DFT results

1. CoCuAl3 (P3m1): PBEsol bulk elastic modulus 131 GPa
2. HgS4Se2Zn5 (Cm): PET-OMAD-S (machine-learned potential) bulk elastic modulus 68 GPa
3. rock-salt BrCs (Fm-3m): LDA bulk elastic modulus 18 GPa; vs experiment: BrCs (cubic, Pm-3m): bulk modulus 16 GPa (293 K, polycrystal average from single-crystal data)
4. BrPZn2 (R3m): LDA bulk elastic modulus 43 GPa
5. CuAu-type GaInP2: PBE bulk elastic modulus 67 GPa
6. CdMgOS2Zn (Cmc21): SevenNet-l3i5 (machine-learned potential) bulk elastic modulus 64 GPa
7. BiK2O6Ta (Fm-3m): WC bulk elastic modulus 131 GPa
8. AlO3Y (Imma): SevenNet-l3i5+D3(BJ) (machine-learned potential) bulk elastic modulus 194 GPa; vs experiment: AlO3Y (Pnma): bulk modulus 192 GPa